Computed values

SCAN predicts that Na2Te (space group Fm-3m) (+0.8% uniaxial strain along [110]) has a total energy per atom referenced to zero strain of 0.295 meV atom⁻¹ and an axial stress under uniaxial loading (tensile positive) of 0.325 GPa.